DFT results

1. A15 V3Ge: DFT (r2SCAN) mass density 7.05 g cm⁻³, ΔE vs. competing phases -71 meV/atom, E_coh 4.86 eV per atom, DOS at EF 1.31 per eV per atom
2. Ta3Ga2N [P4132]: DFT-PBEsol mass density 13.78 g cm⁻³, ΔE vs. competing phases 31 meV/atom, DOS at EF 0.29 per eV per atom
3. KCu2NbS4 [Ama2]: DFT (r2SCAN) mass density 3.41 g cm⁻³, ΔE vs. competing phases -8 meV/atom, E_coh 4.36 eV per atom
4. AlIrO4 [P21/c]: DFT (r2SCAN) mass density 8.02 g cm⁻³, ΔE vs. competing phases 12 meV/atom, E_coh 5.55 eV per atom, DOS at EF 0.13 per eV per atom
5. ZnMnIn4S8 [Cm]: r²SCAN+rVV10 mass density 4.29 g cm⁻³, ΔE vs. competing phases 38 meV/atom, E_coh 3.71 eV per atom
6. pyrochlore Nd2Pt2O7: hybrid DFT (HSE06) mass density 9.39 g cm⁻³, ΔE vs. competing phases -86 meV/atom
7. MoSi2-type Zr2Pd [I4/mmm]: DFT-PBEsol mass density 8.24 g cm⁻³, ΔE vs. competing phases -36 meV/atom, DOS at EF 0.65 per eV per atom [experiment: Zr2Pd (amorphous): density = 7.97 g/cm³ (melt-spun metallic glass, nominal composition)]
8. ordered CdTe0.25S0.75 [R3m]: r²SCAN+rVV10 mass density 5.14 g cm⁻³, ΔE vs. competing phases 39 meV/atom, E_coh 2.81 eV per atom
9. ZrS2 [R-3m]: r²SCAN+rVV10 mass density 3.43 g cm⁻³, ΔE vs. competing phases 26 meV/atom, E_coh 5.81 eV per atom [experiment: ZrS2 (P-3m1): density = 3.82 g/cm³ (pycnometry), cohesive energy = 5.98 eV per atom (heats of formation)]
10. Zr2Sb [I4/mmm]: DFT (r2SCAN) mass density 7.42 g cm⁻³, ΔE vs. competing phases -26 meV/atom, E_coh 5.37 eV per atom, DOS at EF 0.63 per eV per atom
11. Hg3Cd8TcTe12 [P1]: r²SCAN+rVV10 mass density 6.27 g cm⁻³, ΔE vs. competing phases 100 meV/atom, E_coh 2.37 eV per atom
12. InNbF6 [R-3]: DFT (r2SCAN) mass density 3.51 g cm⁻³, ΔE vs. competing phases 24 meV/atom, E_coh 4.74 eV per atom
13. Nd2MgIr2 [P4/mbm]: DFT (r2SCAN) mass density 10.14 g cm⁻³, ΔE vs. competing phases 117 meV/atom, DOS at EF 0.57 per eV per atom
14. beta-pyrochlore CsW2O6, spin-restricted: r²SCAN+rVV10 mass density 7.26 g cm⁻³, E_coh 6.22 eV per atom, DOS at EF 1.204 per eV per atom
15. Sc4TcGa [P21/m]: DFT (r2SCAN) mass density 4.80 g cm⁻³, ΔE vs. competing phases -1 meV/atom, E_coh 4.58 eV per atom, DOS at EF 0.45 per eV per atom
16. NiPdGa [Pnma]: r²SCAN+rVV10 mass density 10.03 g cm⁻³, ΔE vs. competing phases 45 meV/atom, E_coh 4.58 eV per atom, DOS at EF 0.50 per eV per atom
17. As4Se3 [R-3m]: r²SCAN+D4 mass density 5.52 g cm⁻³, ΔE vs. competing phases 35 meV/atom, DOS at EF 0.04 per eV per atom
18. Ca3La2Ag3NbF18 [Pm]: DFT (r2SCAN) mass density 5.34 g cm⁻³, ΔE vs. competing phases 187 meV/atom, E_coh 5.08 eV per atom
19. CaTiMo(PO4)3 [R3c]: r²SCAN+U mass density 3.25 g cm⁻³, ΔE vs. competing phases 14 meV/atom
20. Ta4GeB [P4/mcc]: DFT (r2SCAN) mass density 14.77 g cm⁻³, ΔE vs. competing phases 25 meV/atom, E_coh 7.51 eV per atom, DOS at EF 0.35 per eV per atom
21. 1T-Nb2CS2: vdW-DF3-opt2 mass density 5.49 g cm⁻³, ΔE vs. competing phases 11 meV/atom, DOS at EF 0.27 per eV per atom
22. CaAs2O6 [P-31m]: DFT (r2SCAN) mass density 4.58 g cm⁻³, ΔE vs. competing phases -79 meV/atom, E_coh 4.67 eV per atom
23. MgCd4Te5 [I-4m2]: r²SCAN+rVV10 mass density 5.37 g cm⁻³, ΔE vs. competing phases 1 meV/atom, E_coh 2.58 eV per atom
24. Ti16SiC8As7 [P-6m2]: DFT (r2SCAN) mass density 5.56 g cm⁻³, ΔE vs. competing phases 27 meV/atom, E_coh 6.00 eV per atom, DOS at EF 0.53 per eV per atom
25. ordered In1.5Ga0.5O3 [R-3]: r²SCAN+rVV10 mass density 7.00 g cm⁻³, ΔE vs. competing phases 18 meV/atom, E_coh 4.76 eV per atom
26. MgGa2SnN4 [Pmn21]: r²SCAN+rVV10 mass density 5.62 g cm⁻³, ΔE vs. competing phases 20 meV/atom, E_coh 4.41 eV per atom
27. Sr2CuN2 [I4/mmm]: DFT (r2SCAN) mass density 4.85 g cm⁻³, ΔE vs. competing phases 42 meV/atom, E_coh 3.98 eV per atom, DOS at EF 0.43 per eV per atom
28. trigonal Na4Ti5O12: DFT (r2SCAN) mass density 3.73 g cm⁻³, ΔE vs. competing phases -14 meV/atom, E_coh 5.93 eV per atom
29. Mg4HgSe5 [I-4m2]: r²SCAN+rVV10 mass density 4.33 g cm⁻³, ΔE vs. competing phases 27 meV/atom, E_coh 3.35 eV per atom
30. Ba24Sr11MgO36 [Pm]: r²SCAN0 mass density 5.72 g cm⁻³, ΔE vs. competing phases 45 meV/atom
31. LaCuW2O8 [P-1]: DFT (r2SCAN) mass density 7.10 g cm⁻³, ΔE vs. competing phases 11 meV/atom, E_coh 6.33 eV per atom
32. double perovskite Sr2CaWO6 [P21/c]: DFT (r2SCAN) mass density 5.93 g cm⁻³, ΔE vs. competing phases -40 meV/atom, E_coh 6.13 eV per atom